First-principles data

Task: estimate the GGA-PBEsol result for a Si dopant on an Al site (Si_{Al}) in orthorhombic SrNiAl₂ (space group Cmcm, #63) (1 in 16).
Answer: electronic DOS in a window of about ±0.4 eV centered on the Fermi energy 0.509 states/eV per atom

Task: estimate the optB88-vdW result for a Hf dopant on a Ta site (Hf_{Ta}) in tetragonal Ti₂TaSb (space group P4₂/mmc, #131) (1 in 8).
Answer: electronic DOS in a window of about ±0.4 eV centered on the Fermi energy 1.313 states/eV per atom

Q: What does r²SCAN give for neutral antisite Ga on the Pt sublattice (Ga_{Pt}) in trigonal RhPt₂Ga₂ (space group P-3m1, #164) (45-atom cell)?
A: The electronic DOS in a window of about ±0.4 eV centered on the Fermi energy is 0.238 states/eV per atom.

Q: What does r²SCAN+SOC give for D019 Ti3In (space group P63/mmc)?
A: The electronic DOS in a window of about ±0.4 eV centered on the Fermi energy is 1.128 states/eV per atom.

Q: What does DFT-LDA give for Zn substituting for Au (next to 2 Si) in Ba2Au3Si (space group Pmm2) (1 in 12)?
A: The electronic DOS in a window of about ±0.4 eV centered on the Fermi energy is 0.543 states/eV per atom.

Q: What does r²SCAN+rVV10 give for a Pb dopant on an Ag site (Pb_{Ag}) in tetragonal Mg₈LaAg₄ (space group I4/mmm, #139) (6.25% Pb)?
A: The electronic DOS in a window of about ±0.4 eV centered on the Fermi energy is 0.477 states/eV per atom.

Q: What does GGA-PBEsol give for tetragonal Fe₃Pt₂Ni₃ (space group P4mm, #99)?
A: The electronic DOS in a window of about ±0.4 eV centered on the Fermi energy is 1.018 states/eV per atom, the electron spin polarization in an energy window around EF is -36.55 % and the largest atomic spin magnetic moment is 2.887 Bohr magnetons.

Task: estimate the vdW-DF3-opt2 result for a neutral H interstitial (Hᵢ) in tetragonal MgZnGa₆ (space group P4/mmm, #123) (32-atom cell).
Answer: electronic DOS in a window of about ±0.4 eV centered on the Fermi energy 0.355 states/eV per atom